Computed values

| Formula | System | Method | Remark | log10 of the net turnover frequency in s⁻¹ at 150 °C, neglecting competing reactions | log10 of the net turnover frequency in s⁻¹ at 250 °C, neglecting competing reactions | log10 of the net turnover frequency in s⁻¹ at 350 °C, neglecting competing reactions | log10 of the net turnover frequency in s⁻¹ at 450 °C, neglecting competing reactions |
|---|---|---|---|---|---|---|---|
| low-cristobalite SiO2(101) carrying 4.9 surface-bound Cl per nm² | reaction Ru(tmm)(CO)3 → Ru(tmm)(CO)2* + CO (Ru(tmm)(CO)3 = tricarbonyl(trimethylenemethane)ruthenium), 1.63 nm² slab cell, gas phase at 10 Pa | transition-state theory on r2SCAN+rVV10 | this method missed its lab check on sticking probabilities | -16.4 | -13.1 | -10.8 | -9.1 |